DFT results

crystal, symmetry, case, theory, result
CaCrMnP₂, "I4̄m2, #119", "Ca-site Na, 1 of 5 replaced", DFT (PBEsol), density of states within about 0.4 eV of the Fermi level 0.673 states/eV per atom; spin polarisation near the Fermi level -0.13 %; net spin moment of the cell 15.05 μB; largest spin moment on one atom 1.700 μB
MnRuIrGe, "F4̄3m, #216", "neutral Ru vacancy, 32-atom simulation cell", DFT (r2SCAN), density of states within about 0.4 eV of the Fermi level 0.468 states/eV per atom; spin polarisation near the Fermi level 77.29 %; net spin moment of the cell 30.57 μB; largest spin moment on one atom 3.796 μB
Sc₄GeAs₂Se, "P2/m, #10", -, DFT (r2SCAN), density of states within about 0.4 eV of the Fermi level 0.192 states/eV per atom
Co3AgCu, Pm, -, DFT (r2SCAN), density of states within about 0.4 eV of the Fermi level 0.699 states/eV per atom; spin polarisation near the Fermi level -61.80 %; largest spin moment on one atom 2.036 μB
Mn₃Al₁₀, "P6₃/mmc, #194", "Al-site Si (13-fold site), 1 of 20 replaced", hybrid DFT (HSE06), density of states within about 0.4 eV of the Fermi level 0.348 states/eV per atom; spin polarisation near the Fermi level -4.04 %; net spin moment of the cell 18.58 μB; largest spin moment on one atom 3.499 μB
Ta3W3Mo, R3m, "Re substituting for Mo, 1 in 4", DFT (r2SCAN), density of states within about 0.4 eV of the Fermi level 0.560 states/eV per atom
FePt₆Cu, "P4/mmm, #123", -, r2SCAN+rVV10, density of states within about 0.4 eV of the Fermi level 0.756 states/eV per atom; spin polarisation near the Fermi level -5.20 %; largest spin moment on one atom 3.559 μB
Ge4Si5C3, P3m1, "Sb substituting for Ge (site 1 of 4), 1 in 12", DFT-LDA, density of states within about 0.4 eV of the Fermi level 0.138 states/eV per atom
ZrMoN₂, "R3̄, #148", "neutral Mo on the Zr site (site 2 of 2), 48-atom simulation cell", OFR2, density of states within about 0.4 eV of the Fermi level 0.322 states/eV per atom
Nb2Mo3WCr2N4, I4mm, -, DFT (PBEsol), density of states within about 0.4 eV of the Fermi level 0.506 states/eV per atom; spin polarisation near the Fermi level 18.91 %; largest spin moment on one atom 1.894 μB; energy of mixing from NbMo2CrN2 and NbW2CrN2 in the P4mm structure -3.851 meV/atom
Fe2Ni5, R-3m, -, DFT (PBEsol), density of states within about 0.4 eV of the Fermi level 1.262 states/eV per atom; spin polarisation near the Fermi level -44.78 %; largest spin moment on one atom 2.385 μB
Pd2In3, P-3m1, "Y substituting for In (11-fold site), 1 in 18", hybrid DFT (HSE06), density of states within about 0.4 eV of the Fermi level 0.256 states/eV per atom
Hf₃Ge₂, "P4/mbm, #127", -, N12-SX, density of states within about 0.4 eV of the Fermi level 0.453 states/eV per atom
CaLa₂Zn, "Immm, #71", "neutral Ca vacancy, 36-atom simulation cell", hybrid DFT (HSE06), density of states within about 0.4 eV of the Fermi level 0.781 states/eV per atom
SnGe7, Imm2, "Al substituting for Ge (site 7 of 7), 1 in 28", DFT (r2SCAN), density of states within about 0.4 eV of the Fermi level 0.114 states/eV per atom
ordered Ge₂.₅Si₄.₅C, "Pmm2, #25", "neutral interstitial Cu atom, 32-atom simulation cell", r2SCAN-L, density of states within about 0.4 eV of the Fermi level 0.117 states/eV per atom
ScMnCo₂C, "P2/m, #10", "neutral Co vacancy, 30-atom simulation cell", HISS, density of states within about 0.4 eV of the Fermi level 0.174 states/eV per atom; spin polarisation near the Fermi level 54.24 %; net spin moment of the cell 33.42 μB; largest spin moment on one atom 3.280 μB
ZrCuGe, I4/mmm, -, DFT-LDA, density of states within about 0.4 eV of the Fermi level 0.364 states/eV per atom
CrV₂WN₄, "P6̄m2, #187", "neutral W on the Cr site, 32-atom simulation cell", v2-sregTM, density of states within about 0.4 eV of the Fermi level 0.499 states/eV per atom
MgLa2Cu4Si3, P-4m2, "Ca substituting for Mg, 1 in 4", BEEF-vdW, density of states within about 0.4 eV of the Fermi level 0.450 states/eV per atom
Ba₂DySbO₆, "Fm3̄m, #225", -, hybrid DFT (HSE06), density of states within about 0.4 eV of the Fermi level 0.394 states/eV per atom; spin polarisation near the Fermi level -100 %; largest spin moment on one atom 4.939 μB
TiNbGaC, "P6₃mc, #186", "neutral Ga vacancy, 32-atom simulation cell", DFT (PBEsol), density of states within about 0.4 eV of the Fermi level 0.424 states/eV per atom
YCo₂Si₂, "I4/mmm, #139", "neutral Co vacancy, 25-atom simulation cell", DFT-LDA, density of states within about 0.4 eV of the Fermi level 0.602 states/eV per atom
Ir2ZnGa, Fm-3m, "Si substituting for Ga, 1 in 8", TM, density of states within about 0.4 eV of the Fermi level 0.268 states/eV per atom